Task: estimate the LAK on r2SCAN geometries result for an O atom (bonded to 2 Ga and 2 Zn; 3.69 Å from the defect) at an O vacancy (charge 0; the missing O was bonded to 3 Ga; nearest metals Ga at 1.4 Å, Ga at 1.6 Å, Ga at 2.0 Å, Zn at 3.4 Å and Ga at 3.5 Å) in Ga-Zn-O in the amorphous phase (Ga:Zn at. ratio 2:1) (remark: such values missed their lab check; a learned potential made the glass).
Answer: C_Q(¹⁷O) -3.88 MHz

Q: What does DFT-r2SCAN give for an O atom (bonded to 2 In and 1 Ga; to 2 In, 1 Ga and 1 Zn without the defect; 3.07 Å from the defect) at interstitial H (charge -1; as H on metal; nearest metals Zn at 1.7 Å, Zn at 1.7 Å, In at 3.2 Å, In at 3.2 Å and Zn at 3.5 Å) in amorphous 2:1:2 indium-gallium-zinc oxide (remark: such values missed their lab check; a learned potential made the glass; usually not the lowest form at this charge)?
A: The C_Q(¹⁷O) is 2.34 MHz and the asymmetry ηQ of the quadrupole coupling tensor is 0.32.